{"formula": "cubic AcSb", "sg": "Fm-3m", "xc": "r²SCAN+rVV10", "bulk modulus [GPa]": 54}
{"formula": "tetragonal Zr3Ru", "sg": "P4/mmm", "case": "(102) surface plane", "xc": "r2SCAN", "electron work function [eV]": 4.08}